DFT results

Q: What does r²SCAN on r²SCAN+rVV10 geometries give for a surface Co atom (bonded to 9 Co, and to Cl of the adsorbate; 0.1 Å above the adsorbate-free surface's top heavy atom; one of 6 alike) beside the adsorbed product of the step TiCl3* → TiCl2* + Cl* (earlier: TiCl4 dissociates at its bond to Cl) on bare Co(0001) (coverage 1.19 per nm²) (remark: the product may have lower forms)?
A: The atoms-in-molecules (AIM) charge on Co in the ground state is 0.13 e, the Bader atomic charge q(Co) in the core-hole final state, hole charge counted is 0.00 e, the ground-state local spin moment of Co is 1.86 μ_B, the local spin moment of Co in the presence of the core hole is 0.51 μ_B and the full span of initial-state Co 2p3/2 XPS shifts within the set of like atoms (highest − lowest) is 0.05 eV.